rev-vdW-DF2 predicts that the band of the umbrella of SiH3 bonded to Ge (mixed with the umbrella of SiH3 bonded to Si; one mode per cell) at the reacting site after the step Si2H6(g) → SiH3* + SiH3* (at the two atoms of one dimer (bare Si and bare Ge)) on (001) face of silicon (2×1 structure, rest of the surface covered with H) (2.4 nm² cell) (remark: not checked against measurements; the product may have lower forms) has an integrated IR absorption intensity per cell, polarised along the surface normal of 31 km/mol.